Simulation summary

ωB97M-V/SMD//B3LYP-D4 with no outer waters run on aqueous [ReO3F(H2O)2], distorted octahedral, singlet finished: Wiberg bond index (WBI) between Re and F = 0.47, minimum Re=O Wiberg bond order = 1.52, highest Re–oxo Wiberg bond order = 1.58, Re–OH₂ bond order (Wiberg) = 0.21